First-principles data

Compound	Case	Theory	Remark	Energy cost of removal at the easiest site found, with any ligands abstracted from the surface [eV]
Si(111), each top Si atom capped by one Cl, after adsorption of 5.2 Cl nm⁻²	removal of one surface atom as SiCl4(g), 1.15 nm² cell	r2SCAN+rVV10	not checked against measurements; a rebuilt layer, which a real surface needn't reach; an upper bound	2.97
copper (110) surface, bare before adsorption, with 2.8 × 10¹⁴ F atoms/cm² adsorbed	removal of one surface atom as CuF(g), 0.72 nm² cell	rev-vdW-DF2//r2SCAN+rVV10	not checked against measurements; an upper bound	3.74
TiN(100) from a bare start, with 2.8 N per nm² substituted, each by 3 F	removal of one surface atom as NF3(g), 0.71 nm² cell	r2SCAN+rVV10	not checked against measurements; a rebuilt layer, which a real surface needn't reach; an upper bound	18.58
(100)-(2×1) Si₀.₅Ge₀.₅ with a single H on each dimer atom, after trading 6.5 H per nm² for Br	removal of one surface atom as SiBr4(g), 1.23 nm² cell	rev-vdW-DF2//r2SCAN+rVV10	not checked against measurements; an upper bound; one random arrangement of the alloy	3.31
Cl-covered InP(110) at a coverage of 2.7 Cl atoms/nm², starting from the clean surface	removal of one surface atom as InCl3(g), 1.47 nm² cell	rev-vdW-DF2//r2SCAN+rVV10	not checked against measurements; a rebuilt layer, which a real surface needn't reach; an upper bound	3.94
aluminum (111) surface, bare before adsorption, with 14.5 × 10¹⁴ Cl atoms/cm² adsorbed	removal of one surface atom as AlCl(g), 0.83 nm² cell	rev-vdW-DF2//r2SCAN+rVV10	not checked against measurements; a rebuilt layer, which a real surface needn't reach; an upper bound	2.24
F-substituted a-InGaZnO₄ (initially bare, 1.7 O nm⁻² replaced, 2 F for each)	removal of one surface atom as GaF3(g), 1.16 nm² cell	r2SCAN+rVV10	not checked against measurements; an upper bound; one patch of a glass that a learned potential made	5.24
initially bare amorphous Al2O3, after replacing 7.2 O per nm² by 2 F each	removal of one surface atom as AlF3(g), 1.11 nm² cell	rev-vdW-DF2//r2SCAN+rVV10	not checked against measurements; a rebuilt layer, which a real surface needn't reach; an upper bound; one patch of a glass that a learned potential made; the slab may be too thin	4.79
initially clean, siloxane-terminated α-quartz SiO₂(0001) surface after adsorption of 7.0 HCl molecules per nm²	removal of one surface atom as SiCl4(g), 1.44 nm² cell	RPBE//r2SCAN+rVV10	not checked against measurements; a rebuilt layer, which a real surface needn't reach; an upper bound	1.64